DFT results

Sn-alloyed polar Pca2₁ HfO2 with Sn on 18.8% of cation sites, 0 GPa, Hf26Sn6O64 quasirandom supercell, single configuration by r²SCAN+rVV10 -> Z*(Sn), mean 4.52 e, Z*(Hf), mean 5.18 e, Z*(O), mean -2.53 e